triclinic Rb2AlGaSe3S (space group P1, no. 1) was studied in r²SCAN, where its hole mass (harmonic mean over directions) equals 1.437 m_e, its shear modulus (Hill average) equals 7.83 GPa, its Young's modulus (Hill average) equals 20.17 GPa, its energy of mixing from Rb2Al2Se3S and Rb2Ga2Se3S in the P1 structure equals 1.850 meV/atom, its Poisson's ratio (Hill average) equals 0.288 and its longitudinal speed of sound in a polycrystal equals 2.719 km/s.

Within PBEsol, orthorhombic CsCuCdSe2 (space group Cmme, no. 67) is found to have a hole mass (harmonic mean over directions) of 0.992 m_e, a shear modulus (Hill average) of 9.36 GPa, a Young's modulus (Hill average) of 24.35 GPa, a Poisson's ratio (Hill average) of 0.301, a longitudinal speed of sound in a polycrystal of 2.459 km/s and a transverse speed of sound in a polycrystal of 1.311 km/s.